Calculated properties

According to DFT (r2SCAN), BaMoSbO6 in P312 has a lattice parameter a of 5.373 angstrom, a c of 5.632 angstrom, a mass density of 5.319 g cm⁻³ and an average nearest-neighbor distance of 2.052 angstrom.